Calculated properties

sodium lithium fluoride Na₂LiF₃ [P3̄m1], biaxial ε_∥ = -2%, (0001) plane | HSE06@PBE | theoretical minimum direct energy gap 8.884 eV
sodium tantalum niobium oxide Na₂TaNbO₆ [R3], ε_biax = +2% in the (0001) plane, all other strains zero | HSE06@PBE | theoretical energy gap 6.13 eV
SnSi3 [P3m1] | B3LYP | theoretical energy gap 1.37 eV
mercury cadmium telluride HgCd₂Te₃ [P3m1], at the lattice parameters of HgZn₂Te₃ | PBE+D3(BJ) | theoretical minimum direct energy gap 0.499 eV
CsCl-type CsF [Pm3̄m] | PBE+D3(BJ) | isotropic shear modulus μ (Hill approximation) 9.15 GPa | VRH Young's modulus 24.70 GPa | C11 73.36 GPa | C12 4.32 GPa | C44 2.04 GPa; vs lab value: CsF (NaCl structure, Fm-3m): shear modulus 9.61 GPa (polycrystal, 298 K, Voigt-Reuss-Hill average of single-crystal constants, from single-crystal elastic constants), Young's modulus 25.41 GPa (polycrystal, 298 K, Voigt-Reuss-Hill average of single-crystal constants, from single-crystal elastic constants)
SiGe [Pmma] | DFT-LDA | ΔE relative to the I212121 configuration 1.094 meV/atom
lead cadmium sulfide PbCd₆S₇ [R3m] | PET-OMat-S (machine-learned potential) | atomic volume 27.4 Å³/atom
molybdenum rhenium sulfide Mo₃ReS₈ [P6̄m2], biaxial ε_∥ = -1.5%, (0001) plane | PBE+D3(BJ) | atomic volume 16.8 Å³/atom
GeSSe, sheet, +2% biaxial strain in its plane | r2SCAN meta-GGA | softest optical mode frequency at q = 0 (negative if unstable) 138.3 cm⁻¹
potassium strontium calcium phosphide K₅SrCaP₃ [I4̄m2] | revPBE+D3(BJ) (remark: doubtful: it includes the strain energy of another functional's geometry) | formation energy -0.51 eV atom⁻¹
zirconium niobium oxide Zr₂NbO₆ [Immm] | SevenNet-l3i5 (machine-learned potential) | softest optical mode frequency at q = 0 (negative if unstable) 55.69 cm⁻¹
ScAuGe [P63mc], +2% biaxial strain in the (11-20) plane | r2SCAN meta-GGA | theoretical energy gap 0.00 eV
SnHfO₂S [P4/mmm] | PET-OMat-S (machine-learned potential) | atomic volume 17.4 Å³/atom
aluminum gallium nitride AlGaN₂ [P3m1] | PBE0@PBE | theoretical minimum direct energy gap 4.640 eV
WSSe [R3m], at 2 GPa | PBE+D3(BJ) | volume change -3.308 %
HfSiC₂ [P3m1] | PW91 | theoretical minimum direct energy gap 0.963 eV